First-principles data

*C2H4 → *CH2CH + *H on CH*-precovered Rh(111), 4.0 CH* nm⁻², 1.01 nm² surface supercell | harmonic transition-state theory on optB88-vdW//rev-vdW-DF2 (remark: the same calculation in rev-vdW-DF2 missed its lab check on clean surfaces' barriers) | log10 of the forward rate constant in s⁻¹ (200 °C) 9.0 | log10 of the forward rate constant in s⁻¹ (300 °C) 9.6 | log10 of the forward rate constant in s⁻¹ (400 °C) 10.0 | log10 of the backward rate constant in s⁻¹ (300 °C, per site at unit coverages) 9.2
reaction Ru(C6H6)(chd)* → Ru(C6H6)* + chd* on Ru(0001) precovered with 1.3 chd per nm², 1.59 nm² cell, chd: 1,3-cyclohexadiene | harmonic transition-state theory on RPBE//rev-vdW-DF2 (remark: the search may have missed a lower arrangement of the layer; only an estimate, as no saddle converged; may be too fast, as any rise to the separated fragments isn't counted; the reactant is unbound in this method, so this means little) | log10 of the forward rate constant in s⁻¹ (200 °C) -22.4 | log10 of the forward rate constant in s⁻¹ (300 °C) -16.0 | log10 of the forward rate constant in s⁻¹ (400 °C) -11.4
bond scission step SiI3N(C(CH3)(NCH3))(CH3)* → SiI2N(C(CH3)(NCH3))(CH3)* + I* on the Si termination of CoSi2(111) | harmonic transition-state theory on RPBE//rev-vdW-DF2 (remark: a lower, chelated state may have been missed; the reactant is unbound in this method, so this means little) | log10 of the forward rate constant in s⁻¹ (200 °C) 6.0 | log10 of the forward rate constant in s⁻¹ (300 °C) 7.2 | log10 of the forward rate constant in s⁻¹ (400 °C) 8.0
decomposition of chemisorbed or physisorbed TiBr4 to surface-bound TiBr3 and Br on N/Ti-terminated TiN(100) | harmonic transition-state theory on r²SCAN+rVV10//rev-vdW-DF2 (remark: the same calculation in rev-vdW-DF2 missed its lab check on barriers) | log10 of the forward rate constant in s⁻¹ (200 °C) 2.0 | log10 of the forward rate constant in s⁻¹ (300 °C) 3.9 | log10 of the forward rate constant in s⁻¹ (400 °C) 5.3 | log10 of the backward rate constant in s⁻¹ (300 °C, per site at unit coverages) 8.3 | log10 of the reaction probability per collision from the gas (300 °C) 0.0
the reaction CNH2* → CNH* + H* on Si-terminated MnP-type RhSi(011) (axes b < a < c) | harmonic transition-state theory on rev-vdW-DF2 (remark: this method missed its lab check on barriers) | log10 of the forward rate constant in s⁻¹ (200 °C) 3.9 | log10 of the forward rate constant in s⁻¹ (300 °C) 5.5 | log10 of the forward rate constant in s⁻¹ (400 °C) 6.6 | log10 of the backward rate constant in s⁻¹ (300 °C, per site at unit coverages) 4.4
*CH3CH2OH + *F → *CH3CH2O + *HF on Mo(110) | harmonic transition-state theory on RPBE//rev-vdW-DF2 (remark: a lower minimum lies just before the saddle) | log10 of the forward rate constant in s⁻¹ (200 °C, per site at unit coverages) 9.1 | log10 of the forward rate constant in s⁻¹ (300 °C, per site at unit coverages) 9.8 | log10 of the forward rate constant in s⁻¹ (400 °C, per site at unit coverages) 10.3
decomposition of surface-bound CH3CH to surface-bound CH2CH and hydrogen adatom on Ir(211) | harmonic transition-state theory on rev-vdW-DF2 (remark: this method missed its lab check on barriers) | log10 of the forward rate constant in s⁻¹ (200 °C) 10.6 | log10 of the forward rate constant in s⁻¹ (300 °C) 10.9 | log10 of the forward rate constant in s⁻¹ (400 °C) 11.1 | log10 of the backward rate constant in s⁻¹ (300 °C, per site at unit coverages) 5.8
the reaction CH3CN* + O* → CH2CN* + OH* on Cu(111) | harmonic transition-state theory on optB88-vdW//rev-vdW-DF2 (remark: the same calculation in rev-vdW-DF2 missed its lab check on barriers; a lower minimum lies just before the saddle) | log10 of the forward rate constant in s⁻¹ (200 °C, per site at unit coverages) 10.0 | log10 of the forward rate constant in s⁻¹ (300 °C, per site at unit coverages) 10.3 | log10 of the forward rate constant in s⁻¹ (400 °C, per site at unit coverages) 10.5
elementary step Ti(CH3CH(CH2)CH3)Br3* → Ti(CH3C(CH2)CH3)Br3* + H* over Al3Ti(110) with Al termination | harmonic transition-state theory on optB88-vdW//rev-vdW-DF2 (remark: the same calculation in rev-vdW-DF2 missed its lab check on barriers; further bonds break past the saddle) | log10 of the forward rate constant in s⁻¹ (200 °C) 6.0 | log10 of the forward rate constant in s⁻¹ (300 °C) 7.3 | log10 of the forward rate constant in s⁻¹ (400 °C) 8.2 | log10 of the backward rate constant in s⁻¹ (300 °C, per site at unit coverages) 10.3
decomposition of chemisorbed or physisorbed SiH3Cl to surface-bound SiH3 and Cl on Ni/Si-terminated NiSi(111) | harmonic transition-state theory on r²SCAN+rVV10//rev-vdW-DF2 (remark: the same calculation in rev-vdW-DF2 missed its lab check on barriers; a lower path, on which other bonds change too, may exist) | log10 of the forward rate constant in s⁻¹ (200 °C) 7.2 | log10 of the forward rate constant in s⁻¹ (300 °C) 8.0 | log10 of the forward rate constant in s⁻¹ (400 °C) 8.6 | log10 of the backward rate constant in s⁻¹ (300 °C, per site at unit coverages) -4.8 | log10 of the reaction probability per collision from the gas (300 °C) -3.9
reaction Sc(acac)* + H* → Sc* + Hacac* on Al/Sc-terminated Al3Sc(111), Hacac: acetylacetone (enol), acac: acetylacetonate | harmonic transition-state theory on rev-vdW-DF2 (remark: this method missed its lab check on barriers; the saddle is only one stage's, and another may be higher; the barrier may be too low, as DFT didn't follow the whole path; DFT didn't follow the whole path) | log10 of the forward rate constant in s⁻¹ (200 °C, per site at unit coverages) -25.7 | log10 of the forward rate constant in s⁻¹ (300 °C, per site at unit coverages) -18.8 | log10 of the forward rate constant in s⁻¹ (400 °C, per site at unit coverages) -14.0 | log10 of the backward rate constant in s⁻¹ (300 °C, per site at unit coverages) 4.6